## ordered AlSb0.5As0.5 (No. 115), cobalt-for-aluminum substitution, ordered phase of the alloy
DD-RSH-CAM results
remark: this method missed its lab check
maximum stable charge state, q_max: 0.00 e
q_min (lowest stable charge state): -1 e